(0001)-oriented β-Si3N4 with a mixed surface termination of F (6.0 per nm²) and NH (6.0 per nm²), etch step (*N)2SiF2 + Cl(g) → (*N)SiClF2 + *N• (Cl• breaking the Si-N back bond, from the Si side; once the site has reacted with 1 HF; the site also has a dative bond to *NH2), 1.50 nm² slab cell by r2SCAN+rVV10 (remark: other bonds change too) -> length of the new Si-Cl bond in the product 2.01 Å